## Mn2(SO4)(OH)2 (C2/c, #15)
r2SCAN+U results
G-modulus: 33.2 GPa
elastic modulus: 87.4 GPa
Poisson's ratio (μ): 0.32
density ρ: 3.40 g cm⁻³
hydrostatic bulk modulus: 78.8 GPa
elastic anisotropy (universal index): 0.39

## SrMnGe (P4/nmm)
DFT-r2SCAN results
G-modulus: 35.8 GPa
elastic modulus: 85.5 GPa
Poisson's ratio (μ): 0.20
density ρ: 4.94 g cm⁻³
hydrostatic bulk modulus: 46.2 GPa
elastic anisotropy (universal index): 0.56

## C12H16Cl4N2O6Pd (P-1, #2)
r2SCAN+rVV10 results
G-modulus: 6.8 GPa
elastic modulus: 18.2 GPa
Poisson's ratio (μ): 0.34
density ρ: 2.01 g cm⁻³
hydrostatic bulk modulus: 15.2 GPa
elastic anisotropy (universal index): 7.7

## Cr4SnSe8 (R-3m, #166)
DFT-r2SCAN results
G-modulus: 25.4 GPa
elastic modulus: 63.5 GPa
Poisson's ratio (μ): 0.25
density ρ: 5.29 g cm⁻³
hydrostatic bulk modulus: 39.2 GPa
elastic anisotropy (universal index): 0.69